First-principles data

NaZr2N3 (C2/m)
functional: DFT (r2SCAN)
K0: 175 GPa